Calculated properties

When the (010) surface of SrIr2B2 [Fddd] (ending in B over SrIr2) is calculated with r²SCAN, the direction-averaged surface stress (tensile positive) is 2.5 N/m.